DFT results

With DFT (r2SCAN), we obtain for Pd₅Bi₃ (Cmcm, #63) an average volume of palladium atoms by Bader partitioning of 18.0 Å^3 and an average volume of bismuth atoms by Bader partitioning of 21.5 Å^3. With r²SCAN+U, we obtain for RbNa₂Fe₃(P₂O₇)₂Cl (C2/c, #15) a formation energy of -2.31 eV atom⁻¹. With DFT (r2SCAN), we obtain for Ca₂Ir₃Ga₅ (Ibam, #72) a Bader partial charge averaged over Ca sites of 1.40 e, a Bader partial charge averaged over Ir sites of -1.33 e and a Bader partial charge averaged over Ga sites of 0.24 e. Calculations on Ca₂Au₆Zn₃ (R3̄c, #167) with DFT (r2SCAN) yield a maximum ρλ over the transport axes of 19.5 ×10⁻¹⁶ Ω m².